Formula, Space group, System, Method, Remark, Result
tetragonal TiTa5Pt2, P-4m2, "neutral V_Ti, supercell of 32 atoms", HSE, -, electronic density of states near the Fermi level (within about 0.4 eV) 0.517 states/eV per atom
tetragonal MnCo3Ga4, P4/mmm, -, TM, -, electronic density of states near the Fermi level (within about 0.4 eV) 0.570 states/eV per atom; spin polarisation near the Fermi level 11.72 %; highest spin magnetic moment among all atomic sites 2.415 Bohr magnetons
cubic ZnIn2, Fm-3m, -, GGA-PBEsol, doubtful, electronic density of states near the Fermi level (within about 0.4 eV) 0.317 states/eV per atom
Ag2Cu2Al, P3m1, -, r2SCAN+D3(BJ), -, electronic density of states near the Fermi level (within about 0.4 eV) 0.278 states/eV per atom
Nb3Ru, Fm-3m, "neutral H interstitial, 32-atom cell", GGA-PBEsol, -, electronic density of states near the Fermi level (within about 0.4 eV) 0.561 states/eV per atom
orthorhombic CaAuZnGa2, Imm2, "neutral Ca_Ga (4-fold site), supercell of 25 atoms", WC, -, electronic density of states near the Fermi level (within about 0.4 eV) 0.395 states/eV per atom
tetragonal LaIrPdAs2, P4/nmm, "Zr_La, 1/8 substitution", HSE, -, electronic density of states near the Fermi level (within about 0.4 eV) 0.305 states/eV per atom
hexagonal Ca2VIr3, P63/mmc, -, r2SCAN+SOC, -, electronic density of states near the Fermi level (within about 0.4 eV) 0.730 states/eV per atom
cubic Rb2LiCdF6, Fm-3m, "neutral F_i, supercell of 40 atoms", r2SCAN+SOC, "doubtful: the average over energy may be far from the value at the Fermi level itself, and can even change the other way", electronic density of states near the Fermi level (within about 0.4 eV) 0.440 states/eV per atom
NpAsTe, P4/nmm, -, PBEsol+SOC, -, electronic density of states near the Fermi level (within about 0.4 eV) 1.864 states/eV per atom; highest spin magnetic moment among all atomic sites 3.171 Bohr magnetons; largest orbital moment magnitude on any atom 3.374 Bohr magnetons
SrAg5Al7, Imm2, -, r²SCAN, -, electronic density of states near the Fermi level (within about 0.4 eV) 0.234 states/eV per atom
tetragonal SrRuZnP, P4/nmm, "neutral V_Zn, supercell of 32 atoms", GGA-PBEsol, -, electronic density of states near the Fermi level (within about 0.4 eV) 0.485 states/eV per atom